Compound; Space group; Theory; avg. NN distance at the Al site (5 neighbors) [angstrom]
Cd3Al2SiO8; Cm; DFT-LDA; 1.857
Li3Al2Bi2; C2/m; DFT (PBEsol); 2.795
LuScAl4O8; C2/m; DFT (PBEsol); 1.915